Simulation summary

Within B2GP-PLYP-D3(BJ)//ωB97X-D3(BJ), the gas-phase dissociation GaF2I → GaF2 + I (remark: not checked against measurements) is found to have a BDE at 0 K of 2.96 eV.
gaseous NbO⁺ (triplet, cation of: niobium monoxide) was studied in PBE0-D3(BJ)//ωB97X-D3(BJ) (remark: the singlet is spin-contaminated, so the true gap is probably about twice this), where its singlet–triplet electronic energy gap (E$_{S}$ − E$_{T}$) equals 0.29 eV.
Within r2SCAN molecular dynamics, the O primary knock-on atom (PKA) in SiO$_{2}$ (α-quartz structure, PKA coordinated by 2 Si, 180-atom supercell, T = 0 K, recoil direction ~3° from [000$\bar{1}$] and 45° from the direction to a bonded neighbor, impact parameter 1.2 Å to the Si atom 1.1 Å ahead) is found to have a maximum kinetic energy of any atom other than the PKA at a recoil energy of 11.9 eV of 1.2 eV, a maximum kinetic energy of any atom other than the PKA at a recoil energy of 14.3 eV of 1.6 eV, a maximum kinetic energy of any atom other than the PKA at a recoil energy of 17.2 eV of 1.8 eV, a maximum kinetic energy of any atom other than the PKA at a recoil energy of 18.8 eV of 1.7 eV and a maximum kinetic energy of any atom other than the PKA at a recoil energy of 20.6 eV of 1.6 eV.
Within DFT (r2SCAN), one chlorine atom introduced into the amorphous MoN structure (in one cell, at the most stable site, with nearby atoms Mo 2.54, Mo 2.58, Mo 2.58, N 2.91 Å away) (remark: a most stable site has a host atom moved to another place, and a lower one may have been missed; a learned potential made the glass) is found to have a lowest of the three Cl vibrational frequencies with host atoms fixed of 149 cm-1, a Cl local vibrational mode (LVM) frequency (middle of three, fixed host) of 191 cm-1 and a Cl vibrational frequency (frozen host, highest of three modes) of 274 cm-1.